crystal & space group & theory & bulk modulus B0 [GPa] \\
\hline
Zn₃CoFe₈O₁₆ & Cm & r2SCAN+U & 185 \\
Ho₂InTe & Cmcm & r2SCAN+rVV10 & 69 \\
FeSi₃ & P2₁/m & r²SCAN & 155 \\
Ca₃GdTe₄ & Pmmm & r²SCAN & 45 \\